Calculated properties

formula  method  remark  result  measured
interface of Ba₀.₅Sr₀.₅TiO₃ with CaZrO₃, coherently strained to (001)-oriented CaZrO₃  a dielectric-dependent hybrid+SOC  -  valence band offset (Ba₀.₅Sr₀.₅TiO₃ relative to CaZrO₃) 0.822 eV; calculated band gap of Ba₀.₅Sr₀.₅TiO₃ 3.195 eV; calculated band gap of CaZrO₃ 6.155 eV  -
F4̄3m ZnTe(100)/F4̄3m CdSe(100) interface, fit 3  HSE06 hybrid DFT  this method missed its lab check  conduction band offset (ZnTe relative to CdSe) 1.55 eV  the interface of ZnTe with CdSe: conduction band offset 1.35 eV (ZnTe's edge is the higher, film)
amorphous SiO2/largely crystalline HfO2 with an oxide layer of 75% Ac and 25% Y  r2SCAN meta-GGA  a learned potential made the glass  ΔV_th -0.555 V; additional thickness 3.167 Å; energy per cation with respect to the bulk crystalline oxide -0.505 eV  -
P63/mmc Ti3Al(0001) on Pbam Ru5Si3(100)  r²SCAN+rVV10  -  ideal work of separation (W_sep) 5.16 J/m2; shortest nearest-neighbour distance across the interface 2.30 Å; Φ(Ti₃Al) − Φ(Ru₅Si₃) -0.30 eV  -
interface of GaP with GaAsP (P content 37.5%), coherently strained to (110)-oriented GaP  HSE06+SOC  -  conduction band offset (GaAs₀.₆₂₅P₀.₃₇₅ relative to GaP) -0.183 eV; valence band offset (GaP relative to GaAs₀.₆₂₅P₀.₃₇₅) -0.520 eV; calculated band gap of GaP 2.218 eV; calculated band gap of GaAs₀.₆₂₅P₀.₃₇₅ 1.515 eV  -
C2/c Y₂GeO₅(201̄) grown on R3̄m YOF(0001)  r²SCAN+rVV10  -  ideal work of separation (W_sep) 1.08 J/m2; shortest nearest-neighbour distance across the interface 2.23 Å; interface dipole (ID) 0.03 eV  -
Au5Sn on SiGe(001)  r²SCAN with HSE06 band edges  this method failed its lab check  n-type Schottky barrier height 0.86 eV; p-type Schottky barrier height 0.18 eV  -
2D heterostructure GaSe/GeSe  HSE06 with r²SCAN's spin-orbit shift  -  calculated band gap of GeSe 1.819 eV; calculated band gap of GaSe 2.983 eV  -